r²SCAN+rVV10 run on BaPdCl₄ in Pbcn (remark: has imaginary modes; without LO-TO splitting) finished: highest phonon wavenumber at q = 0 (without LO–TO splitting) = 338 cm-1
r²SCAN+U run on NiB₂S₄O₁₆ in C2/c (remark: without LO-TO splitting) finished: highest phonon wavenumber at q = 0 (without LO–TO splitting) = 1377 cm-1
r²SCAN+U run on VSi2O6 in C2/c (remark: has imaginary modes; without LO-TO splitting) finished: highest phonon wavenumber at q = 0 (without LO–TO splitting) = 1138 cm-1
r²SCAN+rVV10 run on HgNO2 in P21/c (remark: without LO-TO splitting) finished: highest phonon wavenumber at q = 0 (without LO–TO splitting) = 1409 cm-1
r²SCAN run on CaB2C2 in I4/mcm (remark: without LO-TO splitting) finished: highest phonon wavenumber at q = 0 (without LO–TO splitting) = 1296 cm-1
r²SCAN run on orthorhombic Ni₄B₃ (remark: without LO-TO splitting) finished: highest phonon wavenumber at q = 0 (without LO–TO splitting) = 783 cm-1
r²SCAN run on HgBeS₂ in Pna2₁ (remark: without LO-TO splitting) finished: highest phonon wavenumber at q = 0 (without LO–TO splitting) = 553 cm-1
r²SCAN run on PdSe in P4₂/m (remark: without LO-TO splitting) finished: highest phonon wavenumber at q = 0 (without LO–TO splitting) = 259 cm-1
r²SCAN run on YO(OH) in P2₁/m (remark: without LO-TO splitting) finished: highest phonon wavenumber at q = 0 (without LO–TO splitting) = 3808 cm-1
r²SCAN run on Cs2B6H6 in Fm-3m (remark: without LO-TO splitting) finished: highest phonon wavenumber at q = 0 (without LO–TO splitting) = 2549 cm-1
r²SCAN run on K2Sn2O3 in I213 (remark: without LO-TO splitting) finished: highest phonon wavenumber at q = 0 (without LO–TO splitting) = 657 cm-1
r²SCAN+rVV10 run on RbCaSb in P4/nmm (remark: without LO-TO splitting) finished: highest phonon wavenumber at q = 0 (without LO–TO splitting) = 204 cm-1
r²SCAN run on LiNbF₆ in R-3 (remark: without LO-TO splitting) finished: highest phonon wavenumber at q = 0 (without LO–TO splitting) = 686 cm-1
r²SCAN run on CuPt₂RhO₆ in Cmmm (remark: without LO-TO splitting) finished: highest phonon wavenumber at q = 0 (without LO–TO splitting) = 750 cm-1
r²SCAN+U run on NiVO3 in P-1 (remark: without LO-TO splitting) finished: highest phonon wavenumber at q = 0 (without LO–TO splitting) = 712 cm-1
r²SCAN run on alpha-FeSi₂ (remark: without LO-TO splitting) finished: highest phonon wavenumber at q = 0 (without LO–TO splitting) = 557 cm-1